Calculated properties

scalar-relativistic Hartree-Fock run on isolated neutral S–Te diatomic system, lowest electronic state found, head-on collision, by centre-of-mass energy (remark: not checked against measurements) finished: internuclear separation at closest approach for E = 1 eV = 1.864 Å, internuclear separation at closest approach for E = 3 eV = 1.780 Å, internuclear separation at closest approach for E = 10 eV = 1.614 Å, internuclear separation at closest approach for E = 30 eV = 1.399 Å, internuclear separation at closest approach for E = 100 eV = 1.101 Å, internuclear separation at closest approach for E = 300 eV = 0.827 Å
B3LYP-D4/C-PCM with no outer waters run on aqueous-phase [VOCl(OH)(H2O)2], distorted trigonal bipyramidal, doublet finished: largest harmonic wavenumber = 3807 cm^-1
ωB97X-D3(BJ) run on gaseous GeMe3(OSiH3)⁺, doublet, cation of: trimethyl(siloxy)germane finished: max Hirshfeld ρ_spin on one CH₃ ligand = 0.67, Hirshfeld spin population on the siloxo ligand = 0.10
PBE0-D3(BJ)//ωB97X-D3(BJ) run on the gas-phase dissociative electron attachment e⁻ + SiH(NH2)3 → SiH(NH2)2⁻ + NH2 (remark: not checked against measurements) finished: 0 K thermochemical limit for the reaction = 3.86 eV
RPBE//r²SCAN+rVV10 run on clean Si(001)-2×1, strained by +1.5% in its plane, reaction Ge2H6(g) → GeH3* + GeH3* (dissociative adsorption; the two halves go to facing atoms of two dimer rows) at whichever two nearby dimer atoms give the lowest path (bare Si and bare Si), 2.44 nm² cell (remark: r2SCAN+rVV10 missed its lab check on barriers; a barrierless path may exist; a spin crossing wasn't calculated; the path was followed in a higher electronic state) finished: activation energy with respect to the adsorbed reactant = 0.63 eV, ΔE‡ measured from the infinitely separated reactants = 0.76 eV, reverse barrier = 2.15 eV, overall activation energy, largest rise from any state to a later one = 0.76 eV
r²SCAN+rVV10 run on Si3N4 in the amorphous state, one N2 molecule, at one cell's lowest site, centred 2.43 Å from the nearest atom of the undisturbed glass, closest contact N to Si 2.16 Å (remark: not checked against measurements; a learned potential made the glass; for the intact gas, which may also react with the glass) finished: incorporation energy relative to the isolated gas species (negative if bound) = 1.26 eV, zero-point energy (ZPE) contribution to the energy of solution = 0.08 eV
PBE0-D3(BJ)//ωB97X-D3(BJ) run on gas-phase dissociative ionization e⁻ + GeMeCl2 → GeMeCl + Cl⁺ + 2 e⁻ (remark: not checked against measurements) finished: 0 K thermochemical limit for the reaction = 15.69 eV
r²SCAN + harmonic transition-state theory run on a regular O atom near the interface of amorphous Al2O3 on amorphous InGaZn4O7, 0.2 Å into the amorphous InGaZn4O7 from interface 2, total charge +1, reaction: O-H → H on another O, sought towards the channel's middle (remark: one path at one site in one model; only H's modes are counted, with one too many at the saddle; no tunnelling; not checked against measurements) finished: H/D KIE for the forward step at 125 °C = 1.2, H/D KIE for the forward step at 400 °C = 1.1, factor by which the reverse reaction is faster with hydrogen than with deuterium at 125 °C = 1.2, factor by which the reverse reaction is faster with hydrogen than with deuterium at 400 °C = 1.1
rev-vdW-DF2 run on SiClI2 adsorbed on Si-terminated NbSi2(10-12) finished: closest Si(ads)–Nb(surf) contact = 2.56 Å, closest I(ads)–Si(surf) contact = 3.07 Å, closest I(ads)–Nb(surf) contact = 3.11 Å, Cl–Si bond distance in the adsorbate = 2.10 Å, maximum Si–I bond distance in the adsorbate = 2.71 Å
PBE0-D3(BJ)/SMD//B3LYP-D4 run on solution-phase reaction HCl + Si(OH)(SiH3)3 → SiCl(OH)(SiH3)2 + SiH4 (solvent: water), undissociated molecules at 1 mol/L in pure water, no explicit solvent (remark: checked against only a few measurements) finished: ΔG at 25 °C = -89.3 kJ mol⁻¹
PBE0-D3(BJ)//ωB97X-D3(BJ) run on F atom loss from gaseous AuF2 to form AuF (remark: not checked against measurements; includes a large, rough spin-orbit shift) finished: bond dissociation energy at 0 K = 3.10 eV
HSE06 hybrid DFT run on AuCd3 (P63cm, No. 185), r2SCAN structure finished: ballistic-limit conductance per cross-sectional area, current crossing the (0001) plane = 0.422 ×10¹⁵ S/m², ballistic-limit conductance per cross-sectional area, current crossing the (10-10) plane = 0.478 ×10¹⁵ S/m², ballistic-limit conductance per cross-sectional area, current crossing the (11-20) plane = 0.493 ×10¹⁵ S/m², ballistic-limit conductance per cross-sectional area, current crossing the (10-11) plane = 0.479 ×10¹⁵ S/m²
PBEsol + Boltzmann transport with a constant mean free path run on B2 RhZn, r2SCAN structure (remark: the same calculation in r2SCAN missed its lab check) finished: ordinary Hall effect (OHE) coefficient at 295 K (weak field, negative for electrons) = 1.66 ×10⁻¹⁰ m³/C
detailed balance with unit sticking on r²SCAN+rVV10//rev-vdW-DF2 run on cyclo-CH2CH2CH2CH2CH2CH2 adsorbed on Rh(111) (remark: the same calculation in rev-vdW-DF2 missed its lab check on binding energies; the slab's lower magnetic state isn't used) finished: common logarithm of the desorption rate coefficient k_des in s⁻¹ at 200 °C = 5.4, common logarithm of the desorption rate coefficient k_des in s⁻¹ at 300 °C = 7.1, common logarithm of the desorption rate coefficient k_des in s⁻¹ at 400 °C = 8.3
ωB97M-V//r²SCAN+rVV10 run on MgCl2(10-14), reaction Mg(HCOO)* + Cl* + HCOOH(g) → Mg(HCOO)2* + HCl(g) at a top Mg atom (originally bonded to 5 Cl), 1.56 nm² cell (remark: not checked against measurements) finished: ΔE_rxn for the ligand-uptake step = -0.20 eV
r²SCAN+rVV10 run on pristine (100) surface of TiN, reaction MoCl5 → MoCl4* + Cl* at a full inhibitor layer of hexafluoroacetylacetone (enol) (bound by Hhfac → C5HO2F6* + ½ H2; 2.8 per nm²), 1.78 nm² cell (remark: an unconfirmed saddle) finished: reacting Mo-Cl distance at the transition state = 2.75 Å, reacting Cl-Ti distance at the transition state = 3.24 Å